{"formula": "Co3Ir3Cu2Al6", "sg": "No. 6", "xc": "hybrid DFT (HSE06)", "remark": "doubtful: it includes the strain energy of another functional's geometry", "energy of mixing from Co3CuAl3 and Ir3CuAl3 in the R3m structure [meV/atom]": -35.13}